DFT results

Fe7InN2 (P4/mmm) was studied in r²SCAN (remark: doubtful), where its DOS near E_F (about ±0.2 eV) equals 0.701 states/eV per atom.

Hf2CSe (P63/mmc) (+0.8% biaxial strain in the (0001) plane) was studied in PBEsol, where its DOS near E_F (about ±0.2 eV) equals 0.171 states/eV per atom, its strain energy per atom equals 1.861 meV atom⁻¹ and its average in-plane stress (tensile positive) equals 2.570 GPa.

Within LDA, 1T-ZrTe2 (P-3m1) is found to have a DOS near E_F (about ±0.2 eV) of 0.344 states/eV per atom and an avg. Fermi velocity v_F of 5.645 10⁵ m/s.

Within PBEsol, Ir3 Mo4 Ni3 (P3m1) is found to have a DOS near E_F (about ±0.2 eV) of 1.232 states/eV per atom, a spin polarization P close to the Fermi level of -2.55 % and a maximum atom-resolved spin moment of 0.208 Bohr magnetons.

Within HSE06, Co2Pt3Ni3 (Pm) is found to have a DOS near E_F (about ±0.2 eV) of 0.306 states/eV per atom, a spin polarization P close to the Fermi level of -22.54 % and a maximum atom-resolved spin moment of 2.407 Bohr magnetons.

Co3 Nb3 Pt2 (Pmm2) was studied in HSE06, where its DOS near E_F (about ±0.2 eV) equals 0.375 states/eV per atom, its spin polarization P close to the Fermi level equals 6.34 % and its maximum atom-resolved spin moment equals 2.215 Bohr magnetons.

Fe2 Pd1 Pt1 (Pmmm) was studied in WC, where its DOS near E_F (about ±0.2 eV) equals 0.633 states/eV per atom, its avg. Fermi velocity v_F equals 4.532 10⁵ m/s, its spin polarization P close to the Fermi level equals -43.41 % and its maximum atom-resolved spin moment equals 2.903 Bohr magnetons.

Within PBEsol, Au1 Ru1 Sc2 (Fm-3m) is found to have a DOS near E_F (about ±0.2 eV) of 0.563 states/eV per atom, an avg. Fermi velocity v_F of 5.787 10⁵ m/s, a modulus of rigidity (Hill average) of 33.60 GPa, a VRH Young's modulus of 93.35 GPa, an elastic stiffness c11 of 160.9 GPa and an elastic stiffness c12 of 129.8 GPa.